First-principles data

crystal & space group & system & method & remark & result \\
\hline
bare (100) face of TiN & - & full inhibitor layer of 3-hexyne (bound by hexyne → C6H9* + ½ H2), 1.78 nm² cell, 2.8 molecules per nm² & r2SCAN+rVV10 & its electronic state is in doubt & diameter of the widest opening once the most weakly held molecule is removed 4.6 Å; fraction of the surface covered by the molecules' van der Waals spheres 0.89; diameter of the widest opening 1.5 Å; mean height of the molecules' top atoms above the surface 5.1 Å \\
monoclinic HfO2 & P2_1/c & substitutional Br on the O site (Br_O), on the O site with 3 Hf neighbours at a mean 2.08 Å, net spin 1 μB at charge +4 and 0 μB at charge +3 & DD-r2SCAN & it has rearranged away from the named sites; one charge is never the lowest (negative U); the host itself traps this carrier about as well & transition level above valence band (+4/+3) 0.52 eV; transition level below conduction band (+4/+3) 6.06 eV \\